DFT results

r2SCAN+rVV10 predicts that the (11-20) surface of KCrSeTe (space group R3m) (5.9 Å film) has a workfunction of 3.8 eV. DFT (PBEsol) predicts that the (010) surface of K2HgTe2 (space group C2/m) (7.0 Å film) has a specific surface energy of 0.1 J m⁻². DFT (r2SCAN) gives a (110) thin film of cesium sodium titanium bromide (Cs2NaTiBr6) (about 8 Å thick, with iodine in place of the outermost bromine) a VBM depth below vacuum of 4.9 eV. DFT (PBEsol) gives the (001) facet of calcium manganese nitride (Ca2MnN3) (space group P-1, No. 2) (17.3 Å thick) an average nearest-neighbor distance of 1.937 angstrom, a z_max − z_min of the slab's atomic positions of 16.28 angstrom and a shortest interatomic distance d_min of 1.639 angstrom. N12 gives Co substituting for Fe in Fe2O3 (space group R-3c) (1 in 16) (remark: doubtful: it includes the strain energy of another functional's geometry) a ΔE_sub of 5.8 eV. PET-OMat-S+D3(BJ) (machine-learned potential) gives strontium aluminum molybdenum oxide (Sr3Al2MoO9) (space group P-3m1, No. 164) a C44 of 88.60 GPa and a Poisson's ratio (Hill) of 0.243. PET-OMAD-S (machine-learned potential) predicts that a silver-on-zinc substitution (AgZn) in intermetallic Au3Zn (space group P-6m2, No. 187) (1/9 substitution) has a ΔE_sub of 0.4 eV. HISS gives the (11-20) surface of La2CoRhO6 (space group R-3) (5.6 Å film) a total magnetic moment per atom of 0.2 μB per atom. PET-OMat-S+D3(BJ) (machine-learned potential) predicts that a 2D slab of CaBiBS4 (space group C2/m, No. 12) (N = 2 layers) has a cleavage energy of 0.5 J m⁻². PET-OMat-S (machine-learned potential) gives the (010) surface of Pb5Se4Te (space group Immm) (9.3 Å film) a specific surface energy of 0.2 J m⁻². MS1 gives the (100) ordered AlP0.5As0.5 surface (space group Pmn2_1, No. 31) (9.8 Å thick) (remark: doubtful: it includes the strain energy of another functional's geometry) a specific surface energy of 0.8 J m⁻². PET-OMat-S (machine-learned potential) predicts that a titanium-on-niobium substitution (TiNb) in intermetallic NbPt6In (space group P4/mmm, No. 123) (1/4 substitution) has a ΔE_sub of -1.0 eV.